1. Cu2InGaO4 in R-3m, 1 + 1 superlattice: DFT (r2SCAN) CBM effective mass 0.48 mₑ
2. Fe3Co3Pt2 in Pmm2, 1 + 1 superlattice: PET-OMat-S (machine-learned potential) bulk elastic modulus 194 GPa